Calculated properties

Crystal & Symmetry & Method & Result \\
\hline
LiAgSc2S4 & Imma & r2SCAN+rVV10 & volume 18.5 Å³/atom \\
Na2WOF6 & Cm & r2SCAN+U+rVV10 & calculated least direct gap 5.51 eV \\